tetragonal intermetallic RuRhCo2 (space group P4/mmm) | PBEsol | volume: 11.9 Å³ per atom
SrNiSi2O6 (space group C2/c) | rigid-ion Morse (force field) (remark: without LO-TO splitting) | highest zone-center phonon frequency: 959 cm⁻¹
GaAs (space group P63/mmc), at 4 GPa | SCAN | density of states at the Fermi level: 0.365 states/eV per atom | mean Fermi velocity: 9.117 10⁵ m/s
tetragonal Sn2CGe (space group P-4m2) | MACE-MPA-0 (machine-learned potential) | bulk modulus: 78 GPa